| formula | symmetry | functional | hole mass (at 18° from [10−1]) [m_e] | hole mass (at 23° from [101]) [m_e] | hole mass (along b) [m_e] |
|---|---|---|---|---|---|
| Co2MnO6 | C2/m, monoclinic | r2SCAN+U+rVV10 | 2.0 | 2.4 | 2.7 |